Simulation summary

Task: estimate the PET-MAD (a learned potential) result for the Cu Σ3(111) GB with interstitial O (site 1) and two Cu vacancies (large-volume and small-volume sites) in a 3× supercell.
Answer: grain boundary segregation energy per defect -0.518 eV, interfacial energy of the grain boundary 0.813 J m⁻² and grain boundary expansion 1.85 angstrom

Task: estimate the PET-MAD (a learned potential) result for a Σ19(116) grain boundary in Cu with C in hole 1 and C in hole 2 and its roomy atom taken out.
Answer: grain boundary segregation energy per defect -0.276 eV, interfacial energy of the grain boundary 0.931 J m⁻² and grain boundary expansion 0.580 angstrom